DFT results

When BaSn(BO3)2 (space group R-3) is calculated with r²SCAN+rVV10, the ρ is 4.86 g/cm^3 and the cohesive energy (E_coh) is 6.20 eV/atom.